Calculated properties

[r2SCAN] TaZn2In intermetallic (space group P4/mmm, tetragonal): absorption of a small sphere in water (400 to 700 nm) = 12 μm²/μm³, absorption of a small sphere in water (700 to 1350 nm) = 7.3 μm²/μm³
[r2SCAN] LaNiGa intermetallic (space group Pnma, orthorhombic): absorption of a small sphere in water (400 to 700 nm) = 14 μm²/μm³, absorption of a small sphere in water (700 to 1350 nm) = 5.8 μm²/μm³
[r2SCAN] La3MgRh intermetallic (space group C2/m, monoclinic): absorption of a small sphere in water (400 to 700 nm) = 19 μm²/μm³, absorption of a small sphere in water (700 to 1350 nm) = 4.6 μm²/μm³
[r2SCAN] Pt5CuZn6 intermetallic (space group Cmmm, orthorhombic): absorption of a small sphere in water (400 to 700 nm) = 22 μm²/μm³, absorption of a small sphere in water (700 to 1350 nm) = 4.8 μm²/μm³
[r2SCAN] Ti4RhIr2 intermetallic (space group R-3m, rhombohedral): absorption of a small sphere in water (400 to 700 nm) = 9.8 μm²/μm³, absorption of a small sphere in water (700 to 1350 nm) = 4.4 μm²/μm³
[r2SCAN] Sc5Mg4Rh intermetallic (space group P4/mmm, tetragonal): absorption of a small sphere in water (400 to 700 nm) = 24 μm²/μm³, absorption of a small sphere in water (700 to 1350 nm) = 7.4 μm²/μm³
[r2SCAN] MoPd9Zn2 intermetallic (space group P4/mmm, tetragonal): absorption of a small sphere in water (400 to 700 nm) = 11 μm²/μm³, absorption of a small sphere in water (700 to 1350 nm) = 2.9 μm²/μm³
[r2SCAN] Sc2AuSi (scandium gold silicide) (space group Amm2, orthorhombic): absorption of a small sphere in water (400 to 700 nm) = 19 μm²/μm³, absorption of a small sphere in water (700 to 1350 nm) = 5.3 μm²/μm³
[r2SCAN] AlTa4S8 (aluminum tantalum sulfide) (space group P63/mmc, hexagonal): absorption of a small sphere in water (400 to 700 nm) = 5.4 μm²/μm³, absorption of a small sphere in water (700 to 1350 nm) = 2.2 μm²/μm³
[r2SCAN] La2RhIn8 intermetallic (space group P4/mmm, tetragonal): absorption of a small sphere in water (400 to 700 nm) = 17 μm²/μm³, absorption of a small sphere in water (700 to 1350 nm) = 4.1 μm²/μm³
[r2SCAN] Sr2MgIr3Ga4 intermetallic (space group P-4m2, tetragonal): absorption of a small sphere in water (400 to 700 nm) = 20 μm²/μm³, absorption of a small sphere in water (700 to 1350 nm) = 5.4 μm²/μm³
[r2SCAN] Hf2InC (hafnium indium carbide) (space group R3m, rhombohedral): absorption of a small sphere in water (400 to 700 nm) = 14 μm²/μm³, absorption of a small sphere in water (700 to 1350 nm) = 6.5 μm²/μm³